compound, space group, system, theory, remark, result
C3Si7, "Cm, monoclinic", -, v2-sregTM, -, N(E) within ~0.2 eV of EF 0.103 states/eV per atom
AuRuMn2Sb2, "P-4m2, tetragonal", +1% uniaxial strain along [110], PBEsol, -, volume per atom 19.3 Å³/atom
Au2InGaTe4, I-42m, -, HSE06, -, N(E) within ~0.2 eV of EF 0.015 states/eV per atom
HfBi12O20, "I23, cubic", -, TPSS, -, calculated band-gap energy 2.38 eV
Sc2LuY3O9, "P3m1, trigonal", -, r²SCAN, -, ΔHf -3.80 eV per atom
LaRu2FeO6, R3, -2.4% biaxial strain in the (0001) plane, r²SCAN, -, out-of-plane strain normal to (0001) 4.010 %
Ag3K3SbAs, "R3m, rhombohedral", at 3 GPa, rVV10, -, volume per atom 26.9 Å³/atom
V2TiSrO8, "P-3m1, trigonal", +3.6% biaxial strain in the (11-20) plane, HSE06, -, out-of-plane strain normal to (11-20) -2.484 %
GaInSe2, "P4/mmm, tetragonal", -, r2SCAN-L, -, N(E) within ~0.4 eV of EF 0.380 states/eV per atom
SiGeO4, "I-4, tetragonal", -, optB88-vdW, -, E_onset (α = 10 μm⁻¹) 5.411 eV; optical reflectance for 589 nm light 6.366 %; n(589 nm) 1.675; extinction coefficient k at 589 nm 0.000; n(193 nm) 1.928; extinction coefficient k at 193 nm 0.844
BeSnPBi, "Cc, monoclinic", -, PBEsol, -, N(E) within ~0.2 eV of EF 0.049 states/eV per atom; Hill-averaged shear modulus GH 34.12 GPa; E_Hill 85.73 GPa; isotropic Poisson ratio (VRH) 0.256; polycrystalline longitudinal sound velocity 4.064 km/s; S-wave velocity of the polycrystalline material 2.326 km/s
SnInCsF6, "P312, trigonal", -, PBEsol+D3(BJ), doubtful: it relaxed to a cell whose proportions differ from the given one's by over 8%, CBM effective mass 1.84 m0
YIn2ScN4, "Pmm2, orthorhombic", -, r²SCAN, -, CBM effective mass 0.25 m0
MoV2CrN4, "P3m1, trigonal", P3m1 order with 9% unlike pairs, SevenNet-l3i5 (machine-learned potential), -, volume per atom 9.1 Å³/atom
VHfSb, "I4/mmm, tetragonal", -0.5% biaxial strain in the (110) plane, HSE06, -, calculated band-gap energy 0.00 eV
Au3PdNi8, "P-6m2, hexagonal", -, optPBE-vdW, -, volume per atom 13.5 Å³/atom
K3AsP2, "C2/c, monoclinic", -, PBEsol, -, calculated band-gap energy 0.54 eV
HgCdSeTe, "Pmm2, orthorhombic", -, r²SCAN, -, longest Hg–neighbour distance in the first coordination sphere 2.815 Å
InMn2N, "P6_3/mmc, hexagonal", -, SevenNet-0 (machine-learned potential), not the ground state, stiffness matrix element C44 14.03 GPa; isotropic Poisson ratio (VRH) 0.358; polycrystalline longitudinal sound velocity 3.796 km/s; S-wave velocity of the polycrystalline material 1.784 km/s; elastic Debye temperature θD 257.8 K
C26H10N4, "P-1, triclinic", -, HSE06+D3(BJ), -, calculated Eg (direct) 1.030 eV
Pb5Pt2, "R-3m, rhombohedral", -, r²SCAN, -, unit-cell edge length a 4.742 Å; c-axis length 29.09 Å; mass per unit volume 12.54 g/cm^3; ⟨dNN⟩ 2.916 Å
Sn4Hg4PNAs6, "P1, triclinic", -, r²SCAN, -, volume per atom 26.3 Å³/atom
Ag3Ni4, "I4/mmm, tetragonal", -, PBEsol, -, net spin moment 0.29 μB per atom
C12H10Cl2HgN2O4, "P-1, triclinic", at 2 GPa, r2SCAN+D3(BJ), -, calculated band-gap energy 2.20 eV
Zn2Mg2SrBaN4, "Amm2, orthorhombic", -, r²SCAN, -, volume per atom 17.5 Å³/atom
Ti2YN3, "I4/mmm, tetragonal", -, PET-OMAD-S (machine-learned potential), -, bulk modulus B0 211 GPa
Al2Ga2NSb3, "Cm, monoclinic", -, HSE06, -, volume per atom 23.1 Å³/atom
GeH3BCl5NSi, "P2_1/m, monoclinic", -, BEEF-vdW, -, calculated Eg (direct) 5.247 eV
ZnAl4As4S, R3m, -3.6% biaxial strain in the (0001) plane, r²SCAN, -, direction-averaged hole mass mh (harmonic mean) 0.349 m0; strain energy 32.19 meV per atom; mean in-plane normal stress in the tension-positive convention -6.748 GPa
ReUB3, "P6_3/mmc, hexagonal", "+3.6% biaxial strain in the (0001) plane, other dimensions held", PBEsol, -, lowest optical-branch frequency at the BZ center (negative for an imaginary mode) 117.6 1/cm
silver(I) phosphide (Ag3P), "Pm-3m, cubic", -, HSE06, -, calculated Eg (direct) 1.982 eV; direction-averaged hole mass mh (harmonic mean) 0.652 m0; Hill-averaged shear modulus GH 11.82 GPa; E_Hill 32.63 GPa; stiffness matrix element C11 117.0 GPa; stiffness matrix element C12 9.75 GPa
AgBa2B2O6, "C2/m, monoclinic", -, r²SCAN, -, ΔHf -2.51 eV per atom